Calculated properties

Within DFT (LDA), WZrS3Se (space group Pm) is found to have an electronic DOS in a window of about ±0.4 eV centered on the Fermi energy of 0.530 states/eV per atom.

Within DFT-PBEsol, Ag2Sc6Cd3Mg (space group I4mm) is found to have an electronic DOS in a window of about ±0.4 eV centered on the Fermi energy of 1.020 states/eV per atom, a shear modulus (VRH average) of 36.40 GPa, an E_Hill of 94.02 GPa, a Γ-point frequency of the computational cell's topmost phonon branch of 260.3 1/cm, a Mg2Sc3Ag–Cd2Sc3Ag mixing energy (P4/mmm endmembers as reference) of -3.980 meV per atom and a Poisson's ratio νH in the Hill approximation of 0.292.

A neutral vacant iridium site (VIr) in AlIr2HfSr (space group I-4m2) (supercell of 25 atoms) was studied in DFT-HSE06, where its electronic DOS in a window of about ±0.4 eV centered on the Fermi energy equals 0.434 states/eV per atom.

D022 titanium trialuminide was studied in HISS, where its electronic DOS in a window of about ±0.4 eV centered on the Fermi energy equals 0.319 states/eV per atom.

Within DFT-r2SCAN, niobium substituting for molybdenum (Nb_{Mo}) in vanadyl molybdate (space group P4/n) (1-in-4 replacement) is found to have an electronic DOS in a window of about ±0.4 eV centered on the Fermi energy of 0.128 states/eV per atom, an electron spin polarization in an energy window around EF of 97.64 %, a net spin magnetic moment per cell of 3 μ_B and a largest on-site spin moment of 0.542 μ_B.

Within mBEEF, ZrScP2 (space group R-3m) is found to have an electronic DOS in a window of about ±0.4 eV centered on the Fermi energy of 0.342 states/eV per atom.

A neutral vacant nitrogen site (VN) in Ni2SrSi2N (space group I4/mmm) (supercell of 30 atoms) was studied in DFT-r2SCAN, where its electronic DOS in a window of about ±0.4 eV centered on the Fermi energy equals 0.427 states/eV per atom.

Within DFT-PBEsol, a neutral Si-on-Mg antisite in MgRuCoSi (space group F-43m) (32-atom cell) is found to have an electronic DOS in a window of about ±0.4 eV centered on the Fermi energy of 0.497 states/eV per atom.